monoclinic vanadium tetraphosphide (VP$_4$) (C2/c), -2.4% biaxial strain in the (100) plane; HISS; calculated band gap 0.0 eV
tetragonal ordered In$_{0.25}$Ga$_{0.5}$Al$_{0.25}$Sb (I-4), +2% uniaxial strain along [110]; DFT (r2SCAN); energy relative to the unstrained cell 2.937 meV/atom; uniaxial stress, positive in tension 1.526 GPa